At the AM05 level, matlockite (PbFCl) (at 6 GPa) shows a reciprocal of the direction-averaged inverse hole effective mass of 0.795 m0. At the DFT (PBE) level, lithium hexafluorozirconate (P3̄1m, No. 162) (remark: doubtful) shows a reciprocal of the direction-averaged inverse hole effective mass of 2.235 m0. At the DFT (LDA) level, LaSb₅O₁₂ (R3̄m, No. 166) (ε_biax = +1% in the (0001) plane) (remark: doubtful) shows a reciprocal of the direction-averaged inverse hole effective mass of 2.070 m0. According to revPBE+D3(BJ), GaB₃P₄ (P4̄3m, No. 215) has a reciprocal of the direction-averaged inverse hole effective mass of 0.239 m0.